monoclinic ordered Cs0.5K0.5O (space group C2/c), neutral missing potassium atom (VK), 32 atoms per supercell by PBEsol → net spin magnetic moment per cell 0.999 μ_B
monoclinic InGa3Al2P6 (space group C2), neutral native phosphorus interstitial (P_i), 36 atoms per supercell by PBEsol (remark: doubtful: the moment doesn't fit the electron count, so bands are partly filled on this k-mesh) → net spin magnetic moment per cell 0.782 μ_B, max. atomic spin moment ms 0.133 μ_B
Mn3B2O6 (space group Pnnm), As substituting for O (site 2 of 2), 1 in 24 by vdW-DF2 (remark: not the ground state) → net spin magnetic moment per cell 59 μ_B, max. atomic spin moment ms 4.515 μ_B
Ba3Y4O9 (space group R3), Ce substituting for Y (site 3 of 4), 1 in 8 by PBEsol → net spin magnetic moment per cell 1 μ_B, max. atomic spin moment ms 0.597 μ_B
chalcopyrite silver thiogallate (space group I-42d), substitutional niobium on the gallium site (NbGa), site fraction 1/8 by r2SCAN → net spin magnetic moment per cell 2 μ_B, max. atomic spin moment ms 1.196 μ_B
wurtzite zinc sulphide, substitutional tantalum on the zinc site (TaZn), site fraction 1/18 by PBEsol (remark: doubtful: the moment doesn't fit the electron count, so bands are partly filled on this k-mesh) → net spin magnetic moment per cell 2.75 μ_B, max. atomic spin moment ms 1.200 μ_B
triclinic Fe3Al2Si3 (space group P-1), substitutional tantalum on the aluminum site (TaAl) (13-fold site), site fraction 1/8 by LDA → net spin magnetic moment per cell 0.011 μ_B, max. atomic spin moment ms 0.003 μ_B
orthorhombic SrMg2Ti2O7 (space group Imm2), neutral native strontium interstitial (Sr_i), 24 atoms per supercell by r2SCAN (remark: doubtful: the moment doesn't fit the electron count, so bands are partly filled on this k-mesh) → net spin magnetic moment per cell 1.25 μ_B, max. atomic spin moment ms 0.344 μ_B
orthorhombic copper metasilicate (CuSiO3) (space group Pmma), substitutional phosphorus on the copper site (PCu), site fraction 1/6 by r²SCAN+rVV10 (remark: not the ground state) → net spin magnetic moment per cell 4 μ_B, max. atomic spin moment ms 0.714 μ_B
rhombohedral Ag2PbSnCl6 (space group R3), neutral missing chlorine atom (VCl) (site 1 of 2), 30 atoms per supercell by r²SCAN+rVV10 → net spin magnetic moment per cell 1 μ_B, max. atomic spin moment ms 0.105 μ_B
triclinic Cd3B2O6 (space group P-1), neutral missing cadmium atom (VCd) (site 3 of 3), 44 atoms per supercell by AM05 → net spin magnetic moment per cell 1.994 μ_B, max. atomic spin moment ms 0.403 μ_B
monoclinic B3PAsSb (space group Cm), neutral missing antimony atom (VSb), 36 atoms per supercell by r²SCAN+D3(BJ) → net spin magnetic moment per cell 1 μ_B, max. atomic spin moment ms 0.296 μ_B
CaF2 (space group Pnma), neutral F vacancy (4-fold site), 24-atom cell by LDA → net spin magnetic moment per cell 1 μ_B, max. atomic spin moment ms 0.287 μ_B
Cu2HgSnTe4 (space group I-42m), V substituting for Hg, 1 in 4 by PBEsol (remark: doubtful: the moment doesn't fit the electron count, so bands are partly filled on this k-mesh) → net spin magnetic moment per cell 1.528 μ_B, max. atomic spin moment ms 1.732 μ_B
InAl2As3 (space group P3m1), neutral As vacancy (site 3 of 6), 36-atom cell by RS-DDH (remark: doubtful) → net spin magnetic moment per cell 1 μ_B
BaV2P4O14 (space group P-1), Ti substituting for V, 1 in 4 by r2SCAN → net spin magnetic moment per cell 7 μ_B, max. atomic spin moment ms 2.034 μ_B